DFT results

1. NaPd₃Si₂ [Imm2], r2SCAN-relaxed structure, c < a < b: r²SCAN Sharvin conductance per unit area through the (111) plane 0.264 ×10¹⁵ S/m²
2. InGaZnO₄ (amorphous, low density, 4.75 g/cm³), Ga atom (neighbours O at 1.82, 1.83 and 1.90 Å; nearest metal In at 2.99 Å; 1.85 Å from the defect) at an O vacancy (charge +1; the missing O was bonded to 1 In and 1 Ga; nearest metals Ga at 1.9 Å, In at 1.9 Å, In at 3.2 Å, Zn at 3.5 Å and Zn at 3.9 Å): HSE06 on r2SCAN geometries (remark: a learned potential made the glass; this form is never the stable one in HSE06) local s spin magnetization inside the PAW sphere 0.054 electrons, l = 1 projected spin population in the atom's PAW augmentation sphere 0.081 electrons, spin-up minus spin-down d occupation in the atom's PAW sphere 0.008 electrons
3. reaction Ni(tmeda)Cl2(g) + 2 SiH4(g) → NiSi(s) + tmeda(g) + SiCl2(g) + 4 H2(g), tmeda: tetramethylethylenediamine: ωB97M(2) with measured sublimation enthalpies and rev-vdW-DF2's formation energy of the solid (remark: the same calculation in ωB97M-V missed its lab check) ΔH_298K for the reaction 0.22 eV
4. O-covered Mo(110) (0.50 ML, threefold sites, 2×1), surface Mo atom (bonded to O and 10 Mo, and to C of the adsorbate; 1.1 Å below the adsorbate-free surface's top heavy atom; one of 2 alike) beside reacted GaMe3 (split into C2H6Ga (on O) and CH3 (on Mo)), surface coverage 0.89 nm⁻²: PBEsol ΔSCF on r2SCAN+rVV10 geometries (remark: its lab check passed, but had no case like this; other products may be lower) Mo 3d5/2 core-electron binding energy (CEBE) from E_F on a scale anchored to one measured line 228.11 eV, Mo 3d5/2 core-level shift with respect to the substrate line 0.21 eV
5. *IrCl(CO)₃ + *AlI₃ → *Ir(CO)₃ + *AlClI₃ on the mixed Al/Ir-terminated IrAl(110) surface: RPBE//rev-vdW-DF2 (remark: this method puts whole depositions too far uphill; a bond is so stretched that an adsorbate may be little more than its pieces) ΔE of reaction with adsorbates at infinite separation -0.91 eV
6. alpha-quartz silica, mercury incorporated on the silicon sublattice (Hg_Si), net magnetization 1 μB (q = -1), 0 μB (q = -2), metastable geometry for q = -1: HISS ΔQ (-1/-2) 5.65 amu^½ Å, max. atomic displacement, -1/-2 0.66 Å
7. a-HfO₂ with an OH site density of 6.7 sites/nm², reaction Hf(NMe2)4 → HfC8H24N4(H)* (in which the surface's O-H bond parts, with what it took from the surface in brackets; Hf(NMe2)4 = tetrakis(dimethylamido)hafnium) at a full inhibitor layer of methanethiol (bound by MeSH + OH* → CH3S* + H2O; 3.3 per nm²), A = 1.19 nm² per cell: ωB97M-V//r2SCAN+rVV10 (remark: not checked against measurements; one patch of a glass that a learned potential made) ΔE_rxn (separated reactants → adsorbed products) -1.90 eV
8. P-4m2 Si₃Ge doped with 1.5×10²¹ cm⁻³ C (4.17% of the Si sites), ordered alloy, periodic array of neutral dopants, site beside 4 Si, at the undoped r2SCAN lattice, site symmetry -42m, no spin-orbit coupling: LAK on r2SCAN geometries (remark: not checked against measurements; another form is close in energy, and other methods may prefer it) energy of the conduction valley at 0.33 of the way from Γ to Z relative to the band edge (undoped host) 0.156 eV, change on doping in the energy of the conduction valley at 0.33 of the way from Γ to Z relative to the band edge 0.051 eV
9. gas-phase dissociation AsH2(OSiMe3) → AsH(OSiMe3) + H: ωB97M-V//ωB97X-D3(BJ) (remark: not checked against measurements) BDE at 0 K 2.90 eV
10. B2 nickel monoaluminide [Pm-3m], rhodium incorporated on the aluminum sublattice (Rh_Al): RPBE (remark: not checked against measurements) relaxation volume 1.6 Å^3, slope of the defect formation energy versus biaxial strain in the (001) plane (tensile positive) -10 meV/%, ∂E_form/∂ε for [100] uniaxial loading with free lateral relaxation, tensile strain positive -3 meV/%
11. HCOOH adsorbed on Ru(0001) already carrying 5.9 CO adsorbates per square nanometre, in-plane cell area 1.02 nm²: r2SCAN+rVV10//rev-vdW-DF2 (remark: the same calculation in rev-vdW-DF2 missed its lab check on clean surfaces) E_ads (negative if bound) -1.19 eV, change in adsorption energy relative to the clean surface (positive = weaker binding) -0.17 eV
12. wurtzite beryllium oxide [P6₃mc], chlorine incorporated on the oxygen sublattice (Cl_O), net charge +1 e: GGA-PBEsol Cl self-force constant along the softest principal axis 16.9 eV/Å², on-site IFC of Cl (intermediate axis) 17.5 eV/Å², Cl self-force constant along the stiffest principal axis 17.5 eV/Å²